Simulation summary

With DFT (r2SCAN), we obtain for tetragonal Sn3Ni4MgY2 in P-4m2 an Y 4d orbital occupancy per atom of 2.1, a centre of gravity of the occupied Y 4d states with respect to the Fermi energy of -2.17 eV, a Ni 3d orbital occupancy per atom of 9.0, a centre of gravity of the occupied Ni 3d states with respect to the Fermi energy of -1.70 eV, a Sn 5s orbital occupancy per atom of 1.4 and a centre of gravity of the occupied Sn 5s states with respect to the Fermi energy of -7.99 eV.
With DFT (r2SCAN), we obtain for Ca2AgAu3Ge4 in P-4m2 a reflectivity for light of wavelength 450 nm of 39 %, a reflectivity for light of wavelength 550 nm of 46 %, a reflectivity for light of wavelength 633 nm of 59 % and a reflectivity for light of wavelength 650 nm of 60 %.